Within HSE06@PBE, an isolated sheet of 1T-hafnium diselenide (4-layer stack) is found to have a valence band maximum below the vacuum level of 5.88 eV.

Within r2SCAN+D3(BJ), an isolated sheet of MoSeTe in P-3m1 (2-layer stack) is found to have a nearest-neighbor distance averaged over all atoms of 2.599 angstrom, a separation of the outermost nuclei along the surface normal of 10.46 angstrom and a mean interlayer distance of 7.087 angstrom.